Calculated properties

| Crystal | Space group | System | Functional | Remark | Result |
|---|---|---|---|---|---|
| trigonal InAl₂P₃ | #156 | - | GGA-PBEsol | - | calculated smallest direct gap 1.846 eV |
| monoclinic GeC₃Si₁₂ | #6 | - | GFN1-xTB (tight binding) | - | volume 18.1 Å³ per atom |
| monoclinic HfTa₂Mo₂WC₆ | #6 | - | LDA (VWN) | doubtful: it includes the strain energy of another functional's geometry | energy of mixing from HfTa2Mo3C6 and HfTa2W3C6 in the Pm structure -2.395 meV/atom |
| BaSrCa8 | P4/m | (110) surface, 12.4 Å film | GGA-PBEsol | - | density of states within about 0.2 eV of the Fermi level 1.343 states/eV per atom |